* Al₂B₂N₃P (Pmm2): PET-OMAD-S (machine-learned potential) minimum optical phonon frequency ω_min at the Γ point (imaginary modes negative) 97.69 cm⁻¹
* w-boron nitride (P6₃mc): GLLB-SC conduction-band effective mass 0.43 m₀
* AgAs3 (Pm-3m): PET-MAD-S 1.6 (machine-learned potential) cell volume per atom 19 Å³ per atom
* PbSnSeTe (P4/mmm): PET-OMat-S (machine-learned potential) cell volume per atom 32 Å³ per atom
* ordered Hf₀.₇₅Zr₀.₂₅SSe (P3m1): HSE06@PBE calculated bandgap energy 1.3 eV
* calcium chloride (CaCl₂) (R3̄m): PBE+D3(BJ) hole effective mass mh* harmonically averaged over directions 1.187 m₀
* Ga₂Ni₆Y₃ (Im3̄m): PBE magnetic moment 0.0 Bohr magnetons per atom
* ordered Cd₀.₅Zn₀.₅WO₄ (P2): PET-MAD-S 1.6 (machine-learned potential) cell volume per atom 12 Å³ per atom
* HfPtS4, sheet: PBE minimum optical phonon frequency ω_min at the Γ point (imaginary modes negative) -81.38 cm⁻¹
* Co2Cu3 (R-3m): EAM (force field) G_VRH 57.97 GPa, modulus of elasticity (Hill average) 152.1 GPa, stiffness matrix element C11 241.8 GPa, stiffness matrix element C12 98.41 GPa, stiffness matrix element C13 71.69 GPa, stiffness matrix element C33 247.7 GPa
* MnFe2Co (P2/m), +2% biaxial strain in the (001) plane: PBE magnetic moment 2.1 Bohr magnetons per atom
* Co₂MnPb₂Ru (P3̄m1), +1.5% uniaxial strain along [1-100], other dimensions held: PBE electronic density of states near the Fermi level (within about 0.2 eV) 0.614 states/eV per atom, spin polarisation near the Fermi level 10.90 %, maximum site-projected spin moment 3.505 Bohr magnetons, strain energy 2.282 meV/atom, uniaxial normal stress (compression negative) 2.923 GPa
* NiBe (Pm-3m): PBE cell volume per atom 9 Å³ per atom
* CoIn₂Ni (P4/mmm), -2.4% biaxial strain in the (001) plane: MACE-MPA-0 (machine-learned potential) (remark: without LO-TO splitting) highest Γ-point phonon frequency 182 cm⁻¹
* ordered In₀.₂Ga₀.₈As₀.₄Sb₀.₆ (I4̄m2): PET-OMAD-S+D3(BJ) (machine-learned potential) incompressibility 56 GPa
* MoReS₃Se, ultrathin sheet, +1% biaxial strain in its plane: r2SCAN calculated bandgap energy 0.0 eV
* ordered Na₀.₅Li₀.₅NbO₃ (R3), at 2 GPa: PBEsol cell volume per atom 11 Å³ per atom
* Na₃NbS₄ (P4̄3m): PBEsol enthalpy of formation -1.0 eV atom⁻¹
* silicon disulfide (SiS₂) (P2₁/c): LDA (remark: doubtful: it includes the strain energy of another functional's geometry) energy relative to the Ibam phase -14.99 meV/atom
* AlB5N3P3 (Cm), -1.6% biaxial strain in the (001) plane: PBE+D3(BJ) cell length a 12.60 Å, length of lattice vector b 2.881 Å, cell length c 9.033 Å, density ρ 2.584 g cm⁻³, average distance from each atom to its closest neighbor 1.606 Å, smallest first-neighbour distance of boron 1.396 Å
* ordered Hf₀.₅Zr₀.₅Se₂ (R3̄m): HSEsol calculated bandgap energy 0.0 eV
* TaW₂ (Fmmm), -2.4% biaxial strain in the (001) plane: MACE-MPA-0 (machine-learned potential) cell volume per atom 16 Å³ per atom
* TaNb3O8 (Cmmm), +5.4% shear strain between [010] and [100]: PBEsol (remark: doubtful: this method may have relaxed the cell to another structure than the given one) electronic density of states near the Fermi level (within about 0.4 eV) 0.461 states/eV per atom
* ordered Ga₀.₅Al₀.₅N (P3m1), -1.6% biaxial strain in the (0001) plane: r2SCAN strain energy 8.916 meV/atom, average in-plane stress (tensile positive) -8.052 GPa